Q: What does RPBE give for Ti$_{3}$AsN(010) (space group Cmcm) (slab: large)?
A: The adsorption energy of atomic hydrogen at the GGA-RPBE level is -0.848 eV.

Q: What does RPBE give for Ti$_{4}$GeN$_{2}$(130) (space group Cmcm)?
A: The adsorption energy of atomic hydrogen at the GGA-RPBE level is -1.078 eV.

Task: estimate the RPBE result for the (0001) surface of Ba2Cu2Al (space group R-3m).
Answer: adsorption energy of atomic hydrogen at the GGA-RPBE level -0.45 eV

Q: What does RPBE give for the (100) surface of Ni4Nb2O9 (space group Pbcn)?
A: The adsorption energy of atomic hydrogen at the GGA-RPBE level is -0.62 eV, the adsorption energy of atomic sulfur at the GGA-RPBE level is 0.57 eV and the ΔE_H* − ΔE_S* (RPBE) is -1.19 eV.

Task: estimate the RPBE result for Heusler Co$_{2}$FeSn(110) (space group Fm$\bar{3}$m).
Answer: adsorption energy of atomic hydrogen at the GGA-RPBE level -0.56 eV, adsorption energy of atomic chlorine at the GGA-RPBE level -1.26 eV and ΔE_H* − ΔE_Cl* (RPBE) 0.70 eV

Task: estimate the RPBE result for LaNi$_{4}$In$_{6}$(110) (space group I$\bar{4}$2m).
Answer: adsorption energy of atomic hydrogen at the GGA-RPBE level -0.49 eV, RPBE E$_{ad}$(OH) -1.13 eV and energy of adsorption of H minus that of OH using the Hammer–Hansen–Nørskov revised PBE (RPBE) functional 0.64 eV

Task: estimate the RPBE result for Hf$_{3}$BN$_{2}$(010) (space group Cmcm) (slab: large).
Answer: adsorption energy of atomic hydrogen at the GGA-RPBE level -0.186 eV

Task: estimate the RPBE result for Cs$_{2}$Pd$_{2}$Cd(0001) (space group R$\bar{3}$m).
Answer: adsorption energy of atomic hydrogen at the GGA-RPBE level 0.13 eV, adsorption energy of atomic sulfur at the GGA-RPBE level -1.103 eV and ΔE_H* − ΔE_S* (RPBE) 1.23 eV

Task: estimate the RPBE result for AlHf$_{3}$N$_{2}$(10$\bar{1}$0) (space group P6$_{3}$/mmc).
Answer: adsorption energy of atomic hydrogen at the GGA-RPBE level -0.73 eV

Task: estimate the RPBE result for Pd$_{4}$ZnIn$_{3}$ (space group P4/mmm) (remark: +0.08 eV on another face).
Answer: adsorption energy of atomic hydrogen at the GGA-RPBE level -0.17 eV

Q: What does RPBE give for Rh$_{2}$ZnGe(110) (space group Fm$\bar{3}$m)?
A: The adsorption energy of atomic hydrogen at the GGA-RPBE level is -0.31 eV, the adsorption energy of atomic sulfur at the GGA-RPBE level is -1.03 eV and the ΔE_H* − ΔE_S* (RPBE) is 0.71 eV.

Task: estimate the RPBE result for the (130) surface of YPdAg (space group Cmcm).
Answer: adsorption energy of atomic hydrogen at the GGA-RPBE level -0.27 eV, adsorption energy of atomic sulfur at the GGA-RPBE level -2.035 eV and ΔE_H* − ΔE_S* (RPBE) 1.76 eV

Q: What does RPBE give for Rh$_{2}$CdGe(110) (space group Fm$\bar{3}$m) (slab: large)?
A: The adsorption energy of atomic hydrogen at the GGA-RPBE level is -0.316 eV.

Q: What does RPBE give for Ni$_{15}$O$_{16}$(10$\bar{1}$4) (space group R$\bar{3}$m)?
A: The adsorption energy of atomic hydrogen at the GGA-RPBE level is -0.64 eV, the adsorption energy of atomic oxygen at the GGA-RPBE level is 1.33 eV and the ΔE_H* − ΔE_O* (RPBE) is -1.98 eV.

Q: What does RPBE give for Ba$_{2}$Pd$_{10}$H (space group Cmm2) (remark: −0.70 eV and −0.43 eV on other faces)?
A: The adsorption energy of atomic hydrogen at the GGA-RPBE level is -0.40 eV.

Task: estimate the RPBE result for Rh$_{3}$CuZn$_{4}$ (space group I4/mmm).
Answer: adsorption energy of atomic hydrogen at the GGA-RPBE level -0.33 eV and RPBE E$_{ad}$(OH) 0.13 eV

Task: estimate the RPBE result for Ir$_{5}$Ge$_{7}$(211) (space group I4mm).
Answer: adsorption energy of atomic hydrogen at the GGA-RPBE level -0.64 eV, RPBE E$_{ad}$(OH) 0.01 eV and energy of adsorption of H minus that of OH using the Hammer–Hansen–Nørskov revised PBE (RPBE) functional -0.65 eV

Q: What does RPBE give for Mn$_{2}$CoGe(112) (space group Imm2) (remark: relaxed again into space group I-4m2)?
A: The adsorption energy of atomic hydrogen at the GGA-RPBE level is -0.67 eV, the adsorption energy of atomic nitrogen at the GGA-RPBE level is -0.68 eV and the ΔE_H* − ΔE_N* (RPBE) is 0.00 eV.

Q: What does RPBE give for Fe$_{8}$Al(110) (space group I4/mmm)?
A: The adsorption energy of atomic hydrogen at the GGA-RPBE level is -0.605 eV, the RPBE E$_{ad}$(CO) is -1.61 eV and the energy of adsorption of H minus that of CO using the Hammer–Hansen–Nørskov revised PBE (RPBE) functional is 1.01 eV.

Q: What does RPBE give for Ti$_{3}$Co$_{2}$In$_{3}$(10$\bar{1}$0) (space group P$\bar{6}$2m)?
A: The adsorption energy of atomic hydrogen at the GGA-RPBE level is -0.76 eV, the RPBE E$_{ad}$(OH) is -1.235 eV and the energy of adsorption of H minus that of OH using the Hammer–Hansen–Nørskov revised PBE (RPBE) functional is 0.47 eV.

Q: What does RPBE give for Hf3Pd4As4 (space group Pm) (remark: −0.15 eV on another face)?
A: The adsorption energy of atomic hydrogen at the GGA-RPBE level is -0.599 eV.

Q: What does RPBE give for the (221) surface of ScNi4As2 (space group P42/mnm)?
A: The adsorption energy of atomic hydrogen at the GGA-RPBE level is -0.54 eV, the adsorption energy of atomic nitrogen at the GGA-RPBE level is 0.09 eV and the ΔE_H* − ΔE_N* (RPBE) is -0.63 eV.

Q: What does RPBE give for Ce$_{11}$Ni$_{4}$In$_{9}$(110) (space group Cmmm)?
A: The adsorption energy of atomic hydrogen at the GGA-RPBE level is -0.671 eV, the RPBE E$_{ad}$(CO) is -2.33 eV and the energy of adsorption of H minus that of CO using the Hammer–Hansen–Nørskov revised PBE (RPBE) functional is 1.66 eV.

Q: What does RPBE give for stannite Cu$_{2}$ZnSiTe$_{4}$(001) (space group I$\bar{4}$2m)?
A: The adsorption energy of atomic hydrogen at the GGA-RPBE level is 0.74 eV.